r²SCAN predicts that an In atom (bonded to 5 O; 1.79 Å from the defect) at an O vacancy holding one H (charge -1; as H on metal; the missing O was bonded to 2 In and 1 Ga; nearest metals In at 1.7 Å, In at 1.8 Å, In at 2.1 Å, In at 3.0 Å and In at 3.6 Å) in amorphous 4:1:1 indium-gallium-zinc oxide (remark: such values missed their lab check, which had only other elements; a learned potential made the glass; it may ionize in a larger cell; metals trap two of the electrons, and in HSE06 such forms are almost never as stable as charge +1) has an indium-115 quadrupolar coupling C_Q of 122 MHz and an EFG asymmetry parameter η of 0.78.

PBEsol Born charges gives the cell's unreacted O-H bonds (5, held in place) around the step O-H* + GaMe3 → O-GaMe2* + CH4 on (101) surface of α-cristobalite SiO2 with 4.9 Q³ silanols/nm² (supercell cross-section 1.6 nm²) (remark: not checked against measurements; the product may have lower forms; rough, from few k-points) a total IR int. of their str. modes (after step, out-of-plane E-field) of 29 km/mol.

r²SCAN gives β-Ga2O3 (C2/m) with H on 1.67% of the O sites (9.5×10²⁰ cm⁻³) (periodic array of neutral dopants, site beside 3 Ga (1 of them tetrahedral), at the undoped r2SCAN lattice, site symmetry m, no spin-orbit coupling) (remark: the same calculation in HSE06 missed its lab check; another form is close in energy, and other methods may prefer it) a rigid-band electron optical mass along [100] of the dopant-free host at the same carrier concentration of 0.436 mₑ, a b-axis optical effective mass of the pure host with the Fermi level rigidly shifted to give the same electron density of 0.424 mₑ and a rigid-band optical effective mass of the undoped host along c* at the same electron density of 0.417 mₑ.

r2SCAN+rVV10 gives a shorted capacitor of polar (Pca21) Hf0.5Zr0.5O2 (111) between Ir(111) electrodes (8 cation planes thick, ordered alloy, fcc Ir strained to fit the film, abrupt single-domain model, polarization counted from cubic fluorite, at the interface that the polarization points away from) (remark: not checked against measurements) a d(outermost film cations–first electrode plane) of 2.95 Å, an interface-plane rumpling on the electrode side of 0.16 Å, a net Bader charge on the half of the electrode adjacent to the interface of 0.70 e/nm², an average net charge on the film's outermost oxygen atoms from Bader analysis of -1.21 e and a maximum O–cation rumpling at the film's termination (positive for O outward) of 1.01 Å.

HSE06 ΔSCF on r2SCAN+rVV10 geometries gives a surface Al atom (bonded to 3 O, and to F of the adsorbate; 0.2 Å above the adsorbate-free surface's top heavy atom; one of 2 alike) beside intact adsorbed hexafluoroacetylacetone (enol) on clean α-Al2O3(0001) (adsorbed at a surface density of 0.73 × 10¹⁴ per cm²) (remark: its lab check passed, but had no case like this; at best metastable, as a reacted form is lower; a bond of the surface opens) an Al 2p3/2 binding energy shift relative to the substrate peak of 0.40 eV.

HSE06 (partly with r2SCAN force constants) + T-matrix and Boltzmann transport predicts that the point defect P_{Ga} in gallium monoarsenide (GaAs) (defect charge +1, spin moment 1 μ_B, 1×10²⁰ defects per cm³, phonon-electron scattering not included) (remark: the same calculation in r2SCAN missed its lab check on dopants that give free carriers; the defect's scattering is probably a little low; leaves out scattering by the defect's spin or reorientation; from a small supercell, whose images affect the defect strongly) has a mode-averaged phonon-defect scattering rate at 0.5 THz with only the interatomic force constants (IFCs) perturbed of 0.70 ns⁻¹, a mode-averaged phonon-defect scattering rate at 1 THz with only the interatomic force constants (IFCs) perturbed of 30 ns⁻¹, a mode-averaged phonon-defect scattering rate at 1.5 THz with only the interatomic force constants (IFCs) perturbed of 200 ns⁻¹, a mode-averaged phonon-defect scattering rate at 2 THz with only the interatomic force constants (IFCs) perturbed of 93 ns⁻¹, a mode-averaged phonon-defect scattering rate at 3 THz with only the interatomic force constants (IFCs) perturbed of 36 ns⁻¹ and a mode-averaged phonon-defect scattering rate at 4 THz with only the interatomic force constants (IFCs) perturbed of 35 ns⁻¹.

GGA-PBEsol predicts that rutile TiO2 with 2 La for Ti and 2 Cl for O in 8 formula units (lowest arrangement found, stress-free, space group P1) (remark: not checked against measurements; the rutile cell is probably only metastable; the rutile cell is partly reconstructed) has a lowest optical phonon frequency at q = 0 (24-atom cell, no non-analytic correction) of 48 1/cm and an ω_max(Γ) (optical modes, 24-atom cell, no LO-TO splitting) of 800 1/cm.

RPBE//rev-vdW-DF2 gives the reaction O2* → 2 O* on Ni/Si-terminated NiSi(010) (axes b < a < c) (remark: not checked against measurements) a reaction energy at infinite separation of the adsorbed species of -3.93 eV.

ωB97M-V/SMD//B3LYP-D4 predicts that the first transition state in the aqueous cleavage of the Si-Si bond of Si(SiH3)F2-SiH3 (a cluster model of silicon) by HF (3 further explicit waters, etchant at 1 mol/L, associative path; at this point: Si-F forms and H transfer) has a Wiberg bond index of the Si–Si bond to the leaving group of 0.94, an IAO charge on the central Si atom of 1.15 e, a charge of the departing Si atom in the intrinsic atomic orbital basis of 0.37 e and a Wiberg bond index of the forming Si–F bond of 0.11.

r2SCAN with semicore states gives an O atom (bonded to 3 In and 1 Zn at 2.09 to 2.31 Å) in amorphous 3:1:2 indium-gallium-zinc oxide (undefected host, quenched structure no. 7) (remark: such values missed their lab check; a learned potential made the glass) a ¹⁷O quadrupole coupling constant (C_Q) of -2.17 MHz.

DFT-LDA gives anatase TiO2 with 2 Al for Ti and 1 O vacancy in 8 formula units (lowest arrangement found, (001) film at 0% biaxial strain, space group P-1, the ideal anatase cell's axes a ≤ b, single domain at 0 K and fixed strain) (remark: the same calculation in r2SCAN+rVV10 missed its lab check; the anatase cell is partly reconstructed; its symmetry isn't settled) a lowest principal value of the static dielectric constant κ of 14.9, an intermediate principal static dielectric constant of 19.2 and a static dielectric constant ε_s (largest principal component) of 21.9.

rev-vdW-DF2 gives an ordered monolayer of the phosphonic acid C6H7O3P (R-PO(OH)2 → RPO3H* + H*, R = phenyl, H* on a surface anion) on clean (001) surface of monoclinic WO3 (3.69 molecules per square nanometre, with 2 in the computational cell) (remark: this kind of calculation missed its lab check; such tilts were far too large; protons moved, so the layer isn't quite the equation's product) an average cant angle of the tails, measured from the surface normal of 28 degrees.

r2SCAN ΔSCF on r2SCAN+rVV10 geometries gives a Si atom (bonded to 4 Cl, and to N of the surface) of intact adsorbed SiCl4 on β-Si3N4 (0001) surface without adsorbates (adsorbed at a surface density of 0.67 × 10¹⁴ per cm²) (remark: not checked against measurements; the surface is metastable, as it has a lower form; at best metastable, as a reacted form is lower) an initial-state term of ΔE_B(Si 2p3/2) relative to Si attached to 4 Cl in SiCl4 gas of 1.54 eV.

HSE gives the point defect Cl_{i} in anosovite-type tritantalum pentanitride a shortest Cl–N separation, defect charge +1 of 1.83 Å and a shortest Cl–Ta separation, defect charge -1 of 2.48 Å.

PBE0-D3(BJ)/SMD//B3LYP-D4 predicts that the H3PO4-induced splitting of the Si–N bond in a water-solvated silicon nitride cluster (Si(NH2)2F-NHSiH3) (6 added explicit waters, c(etchant) = 1 mol/L, along the associative path) (remark: this method missed its lab check; the change with temperature is unreliable; probably overstates the barrier, as another protonated group would leave first; ωB97M-V's Si-N barriers are far below those from measured etch rates) has a log₁₀(k_TST/s⁻¹) per bond (80 °C, [etchant] = 1 M) of 7.7 and a log₁₀(k_TST/s⁻¹) per bond (160 °C, [etchant] = 1 M) of 8.8.

DFT-LDA predicts that (Ca, Zr)-codoped w-AlN with Ca on 16.7% and Zr on 16.7% of cation sites (film orientation (0001), -3% biaxial strain, Al32Ca8Zr8N48 simulation cell, one quasi-random structure) (remark: the same calculation in r2SCAN+rVV10 missed its lab check) has a kt² of 4.9 %.